Simulation summary

Within DFT (r2SCAN), Ga3CuLa in I4mm is found to have a transition temperature T_c calculated with μ* set to 0.10 of 0.60 K and a transition temperature T_c calculated with μ* set to 0.16 of 0.00 K. Within DFT (r2SCAN), Nb3S2 in I4/mmm is found to have a transition temperature T_c calculated with μ* set to 0.10 of 2.7 K and a transition temperature T_c calculated with μ* set to 0.16 of 0.82 K. β-SnLi was studied in DFT (r2SCAN), where its transition temperature T_c calculated with μ* set to 0.10 equals 0.87 K and its transition temperature T_c calculated with μ* set to 0.16 equals 0.19 K. Within DFT (r2SCAN), RhTa8 in I4/mmm is found to have a transition temperature T_c calculated with μ* set to 0.10 of 2.2 K and a transition temperature T_c calculated with μ* set to 0.16 of 0.73 K. AlTi2N in P63/mmc was studied in DFT (r2SCAN), where its transition temperature T_c calculated with μ* set to 0.10 equals 0.00 K and its transition temperature T_c calculated with μ* set to 0.16 equals 0.00 K. Within DFT (r2SCAN), Sc2BC2 in I4/mmm is found to have a transition temperature T_c calculated with μ* set to 0.10 of 0.25 K and a transition temperature T_c calculated with μ* set to 0.16 of 0.00 K. Within PBEsol + spin-orbit coupling, C15 Pt2Ca is found to have a transition temperature T_c calculated with μ* set to 0.10 of 1.3 K and a transition temperature T_c calculated with μ* set to 0.16 of 0.32 K. Pd4Y2P3 in I-4m2 was studied in DFT (r2SCAN), where its transition temperature T_c calculated with μ* set to 0.10 equals 1.5 K and its transition temperature T_c calculated with μ* set to 0.16 equals 0.54 K. Within PBEsol + spin-orbit coupling, ZnIr2B2 in I4/mmm is found to have a transition temperature T_c calculated with μ* set to 0.10 of 0.00 K and a transition temperature T_c calculated with μ* set to 0.16 of 0.00 K. RhLaSi2 in Cmcm was studied in DFT (r2SCAN), where its transition temperature T_c calculated with μ* set to 0.10 equals 5.8 K and its transition temperature T_c calculated with μ* set to 0.16 equals 3.0 K. rock-salt indium monotelluride was studied in DFT (r2SCAN), where its transition temperature T_c calculated with μ* set to 0.10 equals 4.3 K and its transition temperature T_c calculated with μ* set to 0.16 equals 2.5 K. Within PBEsol + spin-orbit coupling, Sn2Rh2Sr in P4/nmm is found to have a transition temperature T_c calculated with μ* set to 0.10 of 0.38 K and a transition temperature T_c calculated with μ* set to 0.16 of 0.00 K. Within DFT (r2SCAN), Pd7Sr3B2 in R-3m is found to have a transition temperature T_c calculated with μ* set to 0.10 of 0.00 K and a transition temperature T_c calculated with μ* set to 0.16 of 0.00 K. Zr2CuS4 in Fd-3m was studied in DFT (r2SCAN), where its transition temperature T_c calculated with μ* set to 0.10 equals 2.1 K and its transition temperature T_c calculated with μ* set to 0.16 equals 0.58 K. ZrSi2-type titanium digermanide was studied in DFT (r2SCAN), where its transition temperature T_c calculated with μ* set to 0.10 equals 0.00 K and its transition temperature T_c calculated with μ* set to 0.16 equals 0.00 K. ZnBa2 in I4/mmm was studied in DFT (r2SCAN), where its transition temperature T_c calculated with μ* set to 0.10 equals 0.92 K and its transition temperature T_c calculated with μ* set to 0.16 equals 0.26 K.